an isolated pair of neutral Zr and I atoms, lowest electronic state found, head-on collision, by centre-of-mass energy / scalar-relativistic CCSD(T) (remark: not checked against measurements; less sure, as one determinant describes the pair poorly) / minimum interatomic separation R_min in a collision at 1 eV 2.065 Å / minimum interatomic separation R_min in a collision at 3 eV 1.984 Å / minimum interatomic separation R_min in a collision at 10 eV 1.810 Å / minimum interatomic separation R_min in a collision at 100 eV 1.258 Å
pair of neutral F and Ba atoms in vacuum, lowest-energy state found, zero impact parameter, as a function of c.m. collision energy / scalar-relativistic CCSD(T) (remark: not checked against measurements) / minimum interatomic separation R_min in a collision at 1 eV 1.535 Å / minimum interatomic separation R_min in a collision at 3 eV 1.480 Å / minimum interatomic separation R_min in a collision at 10 eV 1.349 Å / minimum interatomic separation R_min in a collision at 30 eV 1.168 Å / minimum interatomic separation R_min in a collision at 100 eV 0.944 Å / minimum interatomic separation R_min in a collision at 300 eV 0.729 Å
an isolated pair of neutral Mn and As atoms, lowest electronic state found, head-on collision, by centre-of-mass energy / scalar-relativistic r2SCAN (remark: not checked against measurements) / minimum interatomic separation R_min in a collision at 1 eV 1.759 Å / minimum interatomic separation R_min in a collision at 3 eV 1.664 Å / minimum interatomic separation R_min in a collision at 10 eV 1.486 Å / minimum interatomic separation R_min in a collision at 30 eV 1.267 Å / minimum interatomic separation R_min in a collision at 100 eV 1.007 Å / minimum interatomic separation R_min in a collision at 300 eV 0.779 Å
pair of neutral Ir and Bi atoms in vacuum, lowest-energy state found, zero impact parameter, as a function of c.m. collision energy / scalar-relativistic MP2 (remark: not checked against measurements; lacks spin-orbit coupling, which matters here) / minimum interatomic separation R_min in a collision at 30 eV 1.562 Å / minimum interatomic separation R_min in a collision at 100 eV 1.310 Å